Calculated properties

FrLiHgS2 (I-4m2) by r²SCAN+D3(BJ) → hole mass (harmonic mean over directions) 0.588 m_e
aluminium monoxycarbide (I-42d) by vdW-DF3-opt1 → hole mass (harmonic mean over directions) 1.293 m_e
InAl3P2Sb2 (Cm) by r²SCAN+SOC → hole mass (harmonic mean over directions) 0.221 m_e
CaBiAsO6 (P312) by DFT-LDA → hole mass (harmonic mean over directions) 3.448 m_e, shear modulus (Hill average) 54.30 GPa, Young's modulus (Hill average) 140.5 GPa, elastic constant C11 251.8 GPa, elastic constant C12 127.9 GPa
Ga2Al3N5 (R3m) by DFT (PBEsol) → hole mass (harmonic mean over directions) 0.566 m_e, shear modulus (Hill average) 113.4 GPa, Young's modulus (Hill average) 285.4 GPa, elastic constant C11 386.6 GPa, elastic constant C12 120.2 GPa
MgZnCd2S2Se2 (Pm) by r2SCAN meta-GGA → hole mass (harmonic mean over directions) 0.400 m_e, highest zone-centre vibration of the computed cell 342.9 cm⁻¹, energy of mixing from MgCd3S2Se2 and MgZn3S2Se2 in the Pm structure 14.13 meV/atom
CsMgInBr2Cl4 (C2) by r2SCAN meta-GGA (remark: doubtful) → hole mass (harmonic mean over directions) 3.957 m_e
Ba4SiGeO4Se4 (Pm) by DFT (PBEsol) (remark: doubtful) → hole mass (harmonic mean over directions) 0.775 m_e
NaGeP (R3m) by r²SCAN+rVV10 → hole mass (harmonic mean over directions) 0.441 m_e
K2GaCoO4 (Pm) by DFT (PBEsol) (remark: doubtful) → hole mass (harmonic mean over directions) 6.134 m_e
Mg5CdS2Se2Te2 (P1) by DFT (PBEsol) → hole mass (harmonic mean over directions) 0.689 m_e, shear modulus (Hill average) 14.74 GPa, Young's modulus (Hill average) 39.99 GPa, Poisson's ratio (Hill average) 0.357, longitudinal speed of sound in a polycrystal 4.285 km/s
Ag2MnZrSe4 (Fmm2) by HISS (remark: doubtful) → hole mass (harmonic mean over directions) 1.339 m_e
LaLuY2O6 (Pm) by GAM → hole mass (harmonic mean over directions) 1.215 m_e, shear modulus (Hill average) 27.96 GPa, Young's modulus (Hill average) 77.94 GPa, highest zone-centre vibration of the computed cell 561.6 cm⁻¹, energy of mixing from LaYO3 and LuYO3 in the P2/m structure 2.191 meV/atom, Poisson's ratio (Hill average) 0.394
Zn6S3Te2Se (C2) by AM05 → hole mass (harmonic mean over directions) 0.297 m_e, energy of mixing from Zn2STe and Zn2SSe in the P-4m2 structure 3.580 meV/atom
H4SnP2F2 (C2/m) by r²SCAN+D3(BJ) → hole mass (harmonic mean over directions) 0.466 m_e
Fr2TlGaCl6 (Fm-3m) by LDA (VWN) → hole mass (harmonic mean over directions) 0.754 m_e
Mg3Zn3S2Te2Se2 (Cm) by vdW-DF2 → hole mass (harmonic mean over directions) 0.354 m_e, energy of mixing from Mg3Zn3S2Te4 and Mg3Zn3S2Se4 in the Cm structure 22.62 meV/atom
In4GaAl3P8 (P-4m2) by TASK → hole mass (harmonic mean over directions) 0.301 m_e
Be2Si2AsP3 (C2) by DFT-LDA → hole mass (harmonic mean over directions) 0.281 m_e, energy of mixing from BeSiP2 and BeSiAs2 in the I-42d structure 3.881 meV/atom
Sr6Sb2AsBr3 (C2/m) by optB88-vdW → hole mass (harmonic mean over directions) 0.492 m_e, energy of mixing from Sr2SbBr and Sr2AsBr in the R-3m structure 3.860 meV/atom
Ga3BP3Bi (Amm2) by r2SCAN meta-GGA → hole mass (harmonic mean over directions) 0.146 m_e
YNaOS (R-3m) by r2SCAN meta-GGA → hole mass (harmonic mean over directions) 2.465 m_e
InAlB2N4 (Pm) by mTASK → hole mass (harmonic mean over directions) 0.669 m_e
KRb2F3 (I4/mmm) by MS1 (remark: doubtful) → hole mass (harmonic mean over directions) 5.968 m_e
In3Ga3P4As2 (P3m1) by r²SCAN-L → hole mass (harmonic mean over directions) 0.179 m_e
In2TiF6 (C2/m) by SCAN+rVV10 → hole mass (harmonic mean over directions) 0.723 m_e
RbCdIrCl6 (P312) by r2SCAN meta-GGA (remark: doubtful) → hole mass (harmonic mean over directions) 2.986 m_e
ZnAt2 (P-3m1) by BEEF-vdW → hole mass (harmonic mean over directions) 0.559 m_e, elastic constant C11 26.91 GPa, elastic constant C12 23.87 GPa, elastic constant C13 2.49 GPa, elastic constant C33 10.26 GPa
AgCaScF6 (P3) by MVS (remark: doubtful) → hole mass (harmonic mean over directions) 8.371 m_e
Na3BiSe4 (I-42m) by DFT-LDA → hole mass (harmonic mean over directions) 1.516 m_e
Ba2SnOS3 (Immm) by optB88-vdW → hole mass (harmonic mean over directions) 0.644 m_e
barium bismuth oxyborate (C2/m) by DFT (PBEsol) (remark: doubtful) → hole mass (harmonic mean over directions) 2.496 m_e